## bare W(110), reaction [C2H5O]* + MoCl5 → Cl* + [C2H5O]MoCl4 at a full inhibitor layer of ethanol (bound by EtOH → C2H5O* + ½ H2; 6.7 per nm²), 1.48 nm² cell, gas at 10 Pa
transition-state theory on rev-vdW-DF2//r2SCAN+rVV10 results
remark: not checked against measurements; a lower path may exist; each molecule is taken to wait as the bound ion; from a constrained structure, not a true saddle; other bonds change too; with estimated vibrations
log10 of the reverse rate constant in s⁻¹ at 400 °C: 0.1